Simulation summary

trigonal CaMg₂Bi₂ [No. 164] by r²SCAN+rVV10 => energy of formation -0.7 eV/atom
Mn2FeGe [F-43m], (111) surface by r2SCAN => surface energy 1.7 J/m2
Ruddlesden-Popper Ba2ZrO4 [I4/mmm] by an optimally tuned hybrid (PBE-based, with a spin-orbit correction) => calculated excess of the least direct gap over the band gap, by the optimally tuned hybrid 0.16 eV
orthorhombic Mn₃Zn₁₁ [No. 71], (012) surface by r2SCAN => work function 4.2 eV
triclinic CdIn₃AsTe₄ [No. 1] by r2SCAN => shear modulus 16 GPa, Young's modulus 41 GPa
Ta5Se2 [I4/mmm] by r²SCAN+rVV10 => density 13.42 g/cm³, energy above competing phases 0 meV/atom, cohesive energy 7.19 eV/atom, states at Fermi level 0.59 per eV per atom
orthorhombic BaOsB [No. 59] by vdW-DF3-opt2 => density 7.32 g/cm³, energy above competing phases 57 meV/atom, states at Fermi level 1.07 per eV per atom
hexagonal LaMg₄Ni [No. 189] by r2SCAN => shear modulus 23 GPa, Young's modulus 60 GPa
orthorhombic Na₂PdO₂ [No. 36] by HSE06+D3 => energy of formation -1.2 eV/atom
FeIr5Al6 [Cmmm] by r2SCAN => volume 13 Å³/atom
NiPtSi2 [P21/m] by Eliashberg theory (on r²SCAN's linear response, with PBEsol's spin-orbit correction) => product of λ and the phonons' mean square energy in r2SCAN, with any correction for spin-orbit coupling 273 meV², logarithmic mean energy of the phonons that couple 19.1 meV
Cs2Hf3Se6 [P21/c], no spin by r²SCAN+rVV10 => volume 29 Å³/atom
orthorhombic copper zinc silicon sulfide [No. 31] by phonons at Γ and the response to a field (r²SCAN) => static permittivity, as AMSET was given it 8.8, polar phonon's effective energy 37 meV
orthorhombic strontium hafnate [No. 62] by r²SCAN+rVV10 => volume 14 Å³/atom
orthorhombic Sn₂Te [No. 63] by optB86b-vdW => density 5.56 g/cm³, energy above competing phases 185 meV/atom, states at Fermi level 0.16 per eV per atom
rhombohedral CuFeO₃ [No. 148] by r²SCAN+U, quasi-harmonic to first order => mean linear thermal expansion at 300 K by r2SCAN+U 7.3 10⁻⁶/K, mean linear thermal expansion from 300 to 1000 K by r2SCAN+U 8.9 10⁻⁶/K, mean Grüneisen parameter at 300 K by r2SCAN+U 1.34, thermal pressure coefficient at 300 K by r2SCAN+U 4.40 MPa/K, thermal expansion along a at 300 K by r2SCAN+U 6.7 10⁻⁶/K, thermal expansion along b at 300 K by r2SCAN+U 6.7 10⁻⁶/K